At the HSE level, Al on Si's site next to interstitial Li in alpha-quartz SiO2 [P3221] (remark: some electrons of Al_Si–Li_i(-2) may be the host's own; the host may rearrange around Li_i(-1)) shows a binding energy Eb (Al_{Si}[-] + Li_{i}[-] → (Al_{Si}-Li_{i})[2-], positive = bound) of -0.47 eV. At the r²SCAN level, the (211) surface of RhAs3 [Im-3] (ending in As over As and As) shows a work function Φ of 4.98 eV. According to HSE, a Ga substitutional adjacent to a S substitutional (GaGe–SGe) in diamond-cubic Ge [No. 227] has an ε(+/0) − Ev of 0.57 eV, an Ec − ε(+/0) of 0.18 eV, an ε(0/-) − Ev of 0.66 eV and an Ec − ε(0/-) of 0.09 eV. At the r2SCAN with HSE06 band edges level, a N dopant on a S site (NS) in Nd10S19 [No. 86] (8g (0.08, 0.61, 0.75), in the defect's most favourable growth limit) shows a formation energy in the -1 charge state with the Fermi level at the valence band maximum of 3.56 eV.